{"compound": "orthorhombic B2NP", "space_group": "Pmn21", "method": "LDA", "remark": "doubtful", "electron effective mass [m_e]": 0.67}
{"compound": "tetragonal cesium sodium magnesium arsenide (CsNaMg2As2)", "space_group": "P4mm", "method": "PET-OMat-S (machine-learned potential)", "lowest optical-branch frequency at the BZ center (negative for an imaginary mode) [1/cm]": 53.15}
{"compound": "orthorhombic intermetallic Y3Au2", "space_group": "Cmmm", "system": "on the lattice of Y3Cu2", "method": "SOGGA", "density of states within about 0.2 eV of the Fermi energy [states/eV per atom]": 0.962}
{"compound": "K2NiF4-type Rb2MgF4", "space_group": "I4/mmm", "system": "+2% uniaxial strain along [100]", "method": "DD-PBE0", "remark": "doubtful: the differences between the cells may be largely numerical noise or rounding", "calculated minimum direct band gap [eV]": 12.07}
{"compound": "cubic barium telluride (BaTe)", "space_group": "Pm-3m", "method": "mBJ", "calculated bandgap energy [eV]": 1.53}
{"compound": "Zr2CN", "space_group": "Pmma", "method": "HISS+SOC", "calculated bandgap energy [eV]": 0.00}
{"compound": "Cd2SO", "space_group": "Pmc21", "method": "WC", "alloy formation enthalpy from the P63mc parent compounds CdS and CdO [meV per atom]": 28.09}
{"compound": "tetragonal barium radium telluride (BaRaTe6)", "space_group": "P-4", "method": "PET-MAD-S 1.6 (machine-learned potential)", "isotropic aggregate VS [km/s]": 1.546, "Debye temperature (elastic) [K]": 152.8}